First-principles data

| crystal | symmetry | case | measured | theory | remark | result |
|---|---|---|---|---|---|---|
| trigonal ordered In0.5Ga0.5Sb | P3m1, #156 | 1 + 1 superlattice | - | PBEsol | - | frequency of the highest optical mode at Γ in the computed cell 206.6 1/cm |
| ZrNbN2 | P4/mmm | - | - | PBE | - | unit-cell parameter a 3.184 Å; cell parameter along the c axis 4.515 Å; density 7.696 g cm⁻³; mean nearest-neighbor separation 2.251 Å; average nearest-neighbor distance around N (CN = 6) 2.253 Å |
| ZrSeTe | - | sheet | - | r2SCAN | doubtful: it includes the strain energy of another functional's geometry | enthalpy of formation -1.30 eV per atom |
| monoclinic calcium bromide chloride (CaBrCl) | P2/m, #10 | 1 + 1 superlattice | - | MACE-MPA-0+D3(BJ) (machine-learned potential) | - | average volume per atom 29.9 A^3/atom |
| PbBi2Te4 | - | sheet, two layers, parallel, Te over a deeper Te | - | rev-vdW-DF2 | - | ionisation energy 5.20 eV |
| InGaO2 | - | sheet | - | HSE03 | doubtful | EA 6.36 eV |
| rhombohedral MnO3Ru | R3c, #161 | - | - | PBE | - | average volume per atom 10.3 A^3/atom |
| Sb2SeTe2 | - | isolated sheet, two layers, turned 180°, Te over Se | - | PBE+D3(BJ) | doubtful | ionisation energy 5.31 eV |
| rhombohedral CdSSeZn | R3m, #160 | - | - | Stillinger-Weber (force field) | - | average volume per atom 23.8 A^3/atom |
| MgVAsP | P-3m1 | 4 + 4 superlattice | - | r2SCAN | doubtful: it includes the strain energy of another functional's geometry | enthalpy of formation -0.53 eV per atom |
| HfZnCd | Imma | 1 + 1 superlattice | - | LDA | doubtful: the average over energy may be far from the value at the Fermi level itself, and can even change the other way | mean density of states in a window of roughly ±0.4 eV centred on E_F 0.929 states/eV per atom |
| WMoSe4 | P-6m2 | - | - | PBE+D3(BJ) | - | average high-frequency dielectric constant 13.73; long-wavelength index of refraction (isotropic average) 3.705 |
| SbBiSeTe2 | - | sheet | - | PBE+D3(BJ) | - | theoretical minimum direct energy gap 1.073 eV |
| orthorhombic Al4NP3 | Amm2, #38 | - | - | LDA | - | density 2.589 g cm⁻³; mean nearest-neighbor separation 2.132 Å; unit-cell parameter a 3.640 Å; lattice constant b 7.349 Å; cell parameter along the c axis 10.30 Å; mean Al NN distance 2.071 Å |
| rhombohedral AlBi2O6Sc | R3, #146 | 2 + 2 superlattice | - | PBEsol | - | average volume per atom 12.3 A^3/atom |
| hexagonal N6NbTa4V | P-6, #174 | 2 + 2 superlattice | - | PBEsol | - | average volume per atom 10.9 A^3/atom |
| cubic lanthanum gallate | - | - | - | PBEsol | - | enthalpy of formation -2.73 eV per atom |
| nickel bromide (NiBr2) | - | isolated sheet | - | rSCAN | - | theoretical energy gap 1.77 eV |
| MoWB8 | Pmmn | 2 + 2 superlattice | - | PBEsol | - | average volume per atom 8.4 A^3/atom |
| thallium(I) oxide (Tl2O) | - | isolated sheet | - | PBE+D3(BJ) | - | theoretical minimum direct energy gap 0.948 eV |
| trigonal ordered WS1.5Se0.5 | P3m1, #156 | - | - | GW (G0W0 from PBE) | doubtful | theoretical energy gap 1.28 eV |
| tetragonal HfKLaO6Sn | P4mm, #99 | 1 + 1 superlattice | - | PBEsol | - | average volume per atom 13.5 A^3/atom |
| SeTe2Y2 | - | isolated sheet, two layers, parallel, Te over Y | - | PBE+D3(BJ) | - | unit-cell parameter a 4.197 Å; mean nearest-neighbor separation 2.960 Å; vertical height h between the lowest and highest atoms 17.15 Å; distance between the centres of the two layers 10.21 Å |
| rhombohedral AsB2Sb | R3m, #160 | - | - | revPBE | - | orientationally averaged effective hole mass (harmonic average) 0.227 mₑ |
| hexagonal palladium monogermanide (PdGe) | P63/mmc, #194 | - | - | WC | - | mean density of states in a window of roughly ±0.4 eV centred on E_F 0.453 states/eV per atom |
| tetragonal CoCrMnRh | P4/mmm, #123 | 2 + 2 superlattice | - | PBEsol | - | magnetization M 1.73 μ_B/atom |
| BaSrTi2O6 | P4/mmm | 1 + 1 superlattice | - | PBEsol | - | average volume per atom 12.2 A^3/atom |
| zinc-blende GaSb | F-43m | - | bulk modulus 56.35 GPa (cubic, 298 K) | PBEsol | - | bulk modulus 51 GPa |
| tetragonal AlGaLa2O6 | P4/mmm, #123 | 1 + 1 superlattice | - | HSE06+D3(BJ) | - | theoretical energy gap 4.82 eV |
| rhombohedral C2CdO6Zn | R-3, #148 | 1 + 1 superlattice | - | MACE-MPA-0 (machine-learned potential) | - | average volume per atom 10.9 A^3/atom |
| SSeSi | - | isolated sheet, two layers, turned 180°, Se over Se | - | LDA+SOC | - | theoretical minimum direct energy gap 1.105 eV |
| orthorhombic Bi2Ca | Cmcm, #63 | - | - | MACE-MPA-0 (machine-learned potential) | - | enthalpy of formation -0.56 eV per atom |